The $\mathrm{Ta_{Hf}}$ defect in HfSb$_2$ (hafnium diantimonide) in I4/mcm, #140 (substituted fraction x = 1/8) was studied in PBEsol, where its average DOS within approximately ±0.4 eV of the Fermi level equals 0.375 states/eV per atom.